Calculated properties

According to r2SCAN, InPaF6 in R-3, No. 148 has a calculated lowest direct bandgap of 2.31 eV.
According to r2SCAN, CsHfTaO5 in P21/m, No. 11 has a ρ of 6.81 g/cc and a cohesive energy of 6.83 eV atom⁻¹.
At the r2SCAN+U level, cobaltic fluoride (CoF3) in Ibam, No. 72 shows a ρ of 3.62 g/cc and an energy above the convex hull of competing phases of 13 meV/atom. Measurements on CoF3 (hexagonal, R-3c) find a density of 3.88 g/cm³.
At the PBE level, CsNbI3 in P63/mmc shows a formation energy from the elements of -0.77 eV atom⁻¹.